DFT results

| Compound | Space group | System | Method | Remark | Workfunction [eV] |
|---|---|---|---|---|---|
| Ag7Al3 | P-1 | (100) surface, 7.8 Å film | r2SCAN meta-GGA | doubtful | 4.3 |
| intermetallic Nb₄Mo | - | (110) surface slab, ~10 Å thick ({310} of the parent cubic lattice), outermost Nb replaced by Ni | HSE06 hybrid DFT | - | 4.1 |
| hexagonal intermetallic Co₃PdNi₂ (112̄0) surface | P6̄m2 | 7.6-Å-thick slab | vdW-DF2 | - | 5.0 |
| orthorhombic intermetallic ScZr₅Rh₆ (010) surface | Cmmm | 6.9-Å-thick slab | HSEsol | - | 4.1 |
| tetragonal intermetallic Ti₃Ag (100) surface | P4/nmm | 8.6-Å-thick slab | r2SCAN meta-GGA | - | 3.5 |
| zirconium tungsten silicide ZrWSi | - | (001) surface slab, thickness: approx. 8 Å, indexing: ordered cell, substitution: Ti for outermost Zr | r2SCAN meta-GGA | - | 4.5 |
| tetragonal intermetallic BaYPt₂ (110) surface | P4/mmm | 5.0-Å-thick slab | MS-PBEl | - | 2.3 |
| orthorhombic hafnium molybdenum platinum silicide Hf₂MoPtSi₂ (110) surface | Pmn2₁ | 9.7-Å-thick slab | BEEF-vdW | - | 4.4 |